DFT results

Crystal, Symmetry, Case, Functional, Result
MnNbBr6, Pnnm, -, r2SCAN+U+rVV10, volume 29 Å^3/atom
Li2BaMgAs2, C2/m, NSP calculation, PBE, calculated minimum direct band gap 1.19 eV
IrBS3, C2/m, -, r2SCAN, formation energy from the elements -0.3 eV atom⁻¹
Mg7Bi, Fm-3m, -, r2SCAN+rVV10, elastic shear modulus 20 GPa; modulus of elasticity 52 GPa
CaGe3Se4, Pm, -, r2SCAN, volume 25 Å^3/atom
PSBr3, Pnma, -, r2SCAN+D4, formation energy from the elements -0.4 eV atom⁻¹
VMnGe, Pmmn, -, r2SCAN, ρ 7.00 g/cm3; cohesive energy per atom 4.18 eV atom⁻¹; N(EF) 0.558 per eV per atom
YbReB4, Cmmm, -, r2SCAN, volume 10 Å^3/atom
half-Heusler GdPtSb, -, -, r2SCAN+rVV10, net magnetic moment μ 0.0 μ_B/atom
TlBa2NbO6, Fm-3m, -, HSE06, calculated band gap 3.8 eV
MnFeRe2O8, P1, -, r2SCAN+U, formation energy from the elements -1.8 eV atom⁻¹
Bi6O11, C2, NSP calculation, r2SCAN, ρ 8.93 g/cm3; cohesive energy per atom 3.73 eV atom⁻¹